First-principles data

At the DFT-LDA level, a two-dimensional crystal of 4H-SnS2 (layer count 2) shows an ionization energy of 6.88 eV. When SnS2 (P-3m1) is measured, the ionisation energy is 6.44 eV (single crystal, 300 K, slight surface contamination, possible band bending, XPS).
According to DFT (PBEsol), an In3P2As(100) slab in Imm2, orthorhombic (film thickness 8.4 Å) has an ionization energy of 5.13 eV.
According to rev-vdW-DF2, a two-dimensional crystal of ordered PtS0.5Se1.5 in P2/m, monoclinic (number of layers: 1) has an ionization energy of 4.89 eV.
According to RPBE, a Li2O(111) slab in Fm-3m, cubic (film thickness 13.2 Å) has an ionization energy of 3.72 eV.
At the DFT-LDA level, a TiSiC2(10-10) slab in P63mc, hexagonal (film thickness 8.4 Å) shows an ionization energy of 5.16 eV.
According to HSE06 hybrid DFT, a ZrSiN2O(010) slab in Cc, monoclinic (film thickness 8.6 Å) has an ionization energy of 6.75 eV.
At the DFT (PBE) level, the (11-20) surface of Cd2SeTe in P3m1 (9.1 Å film) shows an ionization energy of 5.59 eV.
At the HSE06+D3(BJ) level, an In3AsSb2(100) slab in I-4m2, tetragonal (film thickness 9.0 Å) shows an ionization energy of 4.98 eV.